First-principles data

r²SCAN predicts that the (411) face of Mn (manganese) [Im-3m] has a surface energy per unit area of 1.82 J/m^2.

r²SCAN predicts that the (111) surface of LuMn4Al8 [I4/mmm] has a surface energy per unit area of 1.62 J/m^2.

r²SCAN predicts that the (100) face of beta-Al2Ca3N4 (remark: may be polar) has a surface energy per unit area of 1.68 J/m^2.

r²SCAN gives the (411) face of Zr3P [P4_2/n] a surface energy per unit area of 1.85 J/m^2.

r²SCAN predicts that the (100) face of Sr3GeO5 [I4/mcm] has a surface energy per unit area of 0.99 J/m^2.

r²SCAN predicts that the (100) surface of Nb13In3 [Fm-3] has a surface energy per unit area of 2.20 J/m^2.

r²SCAN predicts that the (11-1) face of NiTeO4 [P2/c] has a surface energy per unit area of 0.98 J/m^2.

r²SCAN predicts that the (0001) face of BaGa2O4 (barium gallate) [P6_3] has a surface energy per unit area of 1.02 J/m^2.

r²SCAN predicts that the (210) face of α-sodium monouranate has a surface energy per unit area of 0.58 J/m^2.

r²SCAN gives the (102) face of GaZn2LiS4 [I-42m] a surface energy per unit area of 0.58 J/m^2.

r²SCAN predicts that the (104) surface of Nb5W3 [P4/mmm] has a surface energy per unit area of 2.70 J/m^2.

r²SCAN gives the (103) surface of BeAl2S4 [I-4] a surface energy per unit area of 0.77 J/m^2.

r²SCAN predicts that the (01-12) face of Mg3Se2S [P-3m1] has a surface energy per unit area of 0.41 J/m^2.

r2SCAN+rVV10 predicts that the (131) face of Hg2LaTe [Cmcm] has a surface energy per unit area of 0.66 J/m^2.

r2SCAN+rVV10 predicts that the (021) face of Ge2TeS2 [Cc] (remark: perhaps lowered by a distortion) has a surface energy per unit area of 0.22 J/m^2.

r²SCAN gives the (310) surface of Sc2Ni2Zn [P4/m] (no spin) a surface energy per unit area of 1.48 J/m^2.

r²SCAN gives the (331) face of Co4YCa [F-43m] a surface energy per unit area of 1.26 J/m^2.

r2SCAN+U+rVV10 gives the (10-14) face of InCrB2O6 [R-3] a surface energy per unit area of 1.27 J/m^2.

r2SCAN+rVV10 gives the (210) surface of ScAsTe [Pnma] a surface energy per unit area of 0.86 J/m^2.

r2SCAN+D4 gives the (11-20) face of ordered Bi2Te1.5Se1.5 [R3m] a surface energy per unit area of 0.52 J/m^2.

r²SCAN predicts that the (11-1) face of Ca2Si2AsP3 [C2] has a surface energy per unit area of 0.69 J/m^2.

r²SCAN predicts that the (121) surface of SrHfO3 [Pnma] has a surface energy per unit area of 1.43 J/m^2.

r²SCAN gives the (10-11) surface of D019 Co3Pt [P63/mmc] a surface energy per unit area of 2.36 J/m^2.

r²SCAN predicts that the (001) face of NiMoB2 [Pnma] (NM calculation) has a surface energy per unit area of 2.53 J/m^2.

r²SCAN gives the (20-21) surface of Sc2AsSe [P63/mmc] a surface energy per unit area of 1.01 J/m^2.

r²SCAN predicts that the (100) surface of Cs2Na2B10O17 [C2/c] has a surface energy per unit area of 0.37 J/m^2.

r²SCAN gives the (20-23) face of ordered PdIn0.5Ga0.5 [P6_3/mmc] a surface energy per unit area of 1.25 J/m^2.

r²SCAN predicts that the (010) surface of CuZn3GaS5 [P1] has a surface energy per unit area of 0.46 J/m^2.

r2SCAN+rVV10 predicts that the (11-20) face of Cs3AuO (cesium auride oxide) [P6_3/mmc] has a surface energy per unit area of 0.23 J/m^2.

r2SCAN+rVV10 predicts that the (001) face of SnGaAgS4 [I-4] (remark: may be polar) has a surface energy per unit area of 0.66 J/m^2.

r²SCAN gives the (100) face of CuHf2Ge2 [P4/mbm] a surface energy per unit area of 1.37 J/m^2.

r²SCAN gives the (011) surface of Sn2MoO6 [Cmmm] a surface energy per unit area of 0.83 J/m^2.